DFT results

At the PET-OMat-S (machine-learned potential) level, InNiSn (P4_2/mmc, #131) (remark: without LO-TO splitting) shows a maximum zone-center phonon frequency (no LO-TO splitting) of 180 cm^-1.

At the PET-MAD-S 1.6+D3(BJ) (machine-learned potential) level, Rb4SSe (P4/mmm, #123) (+1% (001) biaxial strain, out-of-plane dimension fixed) (remark: without LO-TO splitting) shows a maximum zone-center phonon frequency (no LO-TO splitting) of 161 cm^-1.

According to SevenNet-0 (machine-learned potential), cubic perovskite CsHgCl3 (remark: without LO-TO splitting) has a maximum zone-center phonon frequency (no LO-TO splitting) of 192 cm^-1.

According to PBEsol, Pd3In2 (P-3m1, #164) (remark: without LO-TO splitting) has a maximum zone-center phonon frequency (no LO-TO splitting) of 195 cm^-1.